Calculated properties

trigonal ordered Sn0.5Ge0.5 (P3m1, trigonal), -3.6% [0001] uniaxial strain by PBE+rVV10L -> DOS within ~0.2 eV of EF 0.116 states/eV per atom
tetragonal KLaRu2O6 (I-42m, tetragonal) by DFT-LDA -> DOS within ~0.2 eV of EF 0.734 states/eV per atom, spin polarization around the Fermi energy -7.46 %, maximum spin magnetic moment on a single atom 0.879 μ_B
C40 VSi2 by rev-vdW-DF2 -> DOS within ~0.2 eV of EF 0.582 states/eV per atom
TiVFe2 (P4/mmm) by LAK (remark: doubtful) -> DOS within ~0.2 eV of EF 0.582 states/eV per atom, mean Fermi speed 4.162 10⁵ m/s, spin polarization around the Fermi energy 20.93 %, maximum spin magnetic moment on a single atom 1.950 μ_B
Sb2S2Te (I4/mmm), at 3 GPa by DFT (PBE) (remark: doubtful) -> DOS within ~0.2 eV of EF 0.125 states/eV per atom
ZrCrN2 (P-6m2) by AM05 -> DOS within ~0.2 eV of EF 0.570 states/eV per atom, spin polarization around the Fermi energy 32.20 %, maximum spin magnetic moment on a single atom 1.643 μ_B
tetragonal KCuVN2 (P-4m2, tetragonal) by DFT-LDA -> DOS within ~0.2 eV of EF 0.479 states/eV per atom, spin polarization around the Fermi energy -2.72 %, maximum spin magnetic moment on a single atom 0.128 μ_B
monoclinic LaGaAl2Sb4 (Cm, monoclinic) by DFT (PBE) -> DOS within ~0.2 eV of EF 0.098 states/eV per atom
rhombohedral PtAl3 (R-3m, rhombohedral), with the lattice vectors of NiAl3 by AM05 -> DOS within ~0.2 eV of EF 0.312 states/eV per atom, mean Fermi speed 7.599 10⁵ m/s
HfWN2 (P-6m2), +4.5% shear strain between [0001] and [11-20] by DFT (PBEsol) -> DOS within ~0.2 eV of EF 0.168 states/eV per atom, mean Fermi speed 2.584 10⁵ m/s
orthorhombic TiSiCSn (Pmn2_1, orthorhombic) by DFT (PBEsol) -> DOS within ~0.2 eV of EF 0.583 states/eV per atom
Ti3S2Se4, sheet by DFT (PBEsol) -> DOS within ~0.2 eV of EF 0.274 states/eV per atom
rhombohedral Li2NbOsSe6 (R3, rhombohedral) by SCAN -> DOS within ~0.2 eV of EF 0.631 states/eV per atom
PdNiP (P-62m) by DFT (PBE) -> DOS within ~0.2 eV of EF 0.671 states/eV per atom
NbO2 (I41/amd) by DFT (PBEsol) -> DOS within ~0.2 eV of EF 0.246 states/eV per atom, relative energy vs. the C2/m polymorph -15.90 meV/atom
rhombohedral BiIn3Se2Te4 (R3m, rhombohedral) by optB88-vdW -> DOS within ~0.2 eV of EF 0.240 states/eV per atom